At the r2SCAN meta-GGA level, Pt8Sc3Ca (R3m) shows a colour CIELAB (L*) of 84, a colour CIELAB (a*) of -1, a colour CIELAB (b*) of 0.00 and a colour CIELAB (C*) of 1. According to r2SCAN meta-GGA, Bi2Pd9Sb (P4/mmm) has a colour CIELAB (L*) of 84, a colour CIELAB (a*) of 0.00, a colour CIELAB (b*) of 2 and a colour CIELAB (C*) of 2. At the r2SCAN meta-GGA level, Fe2Si (Cmcm) shows a colour CIELAB (L*) of 76, a colour CIELAB (a*) of 1, a colour CIELAB (b*) of 2 and a colour CIELAB (C*) of 2. According to r2SCAN meta-GGA, Pd4BaGe (C2/m) has a colour CIELAB (L*) of 75, a colour CIELAB (a*) of 2, a colour CIELAB (b*) of 1 and a colour CIELAB (C*) of 2.